HSE06 on r2SCAN geometries run on amorphous InGaZnO4 quenched at 270 K/ps, Zn atom (bonded to 4 O; 1.67 Å from the defect) at an O vacancy (charge 0; the missing O was bonded to 1 In, 1 Ga and 2 Zn; nearest metals Zn at 1.7 Å, Zn at 1.7 Å, Ga at 1.7 Å, In at 2.4 Å and In at 3.4 Å) (remark: such values missed their lab check; a learned potential made the glass; includes a lasting rearrangement of the glass) finished: ⁶⁷Zn quadrupolar coupling constant C_Q = -21.6 MHz